DFT results

amorphous HfO2 with 6.7 OH per nm², reaction Hf(NEtMe)4 → HfC12H32N4(H)* (in which the surface's O-H bond parts, with what it took from the surface in brackets; Hf(NEtMe)4 = tetrakis(ethylmethylamido)hafnium) at a full inhibitor layer of butanethiol (bound by BuSH + OH* → C4H9S* + H2O; 3.3 per nm²), less one molecule per cell,, 1.19 nm² cell, gas at 10 Pa / transition-state theory on optB88-vdW//r²SCAN+rVV10 (remark: not checked against measurements; from a constrained structure, not a true saddle; one patch of a glass that a learned potential made; the product can fall back, so it assumes a further step that takes 1 s; with estimated vibrations) / lg(r$_{net}$ / s⁻¹) per site, competing pathways excluded, T = 150 °C 3.2 / lg(r$_{net}$ / s⁻¹) per site, competing pathways excluded, T = 250 °C -0.5 / lg(r$_{net}$ / s⁻¹) per site, competing pathways excluded, T = 350 °C -3.4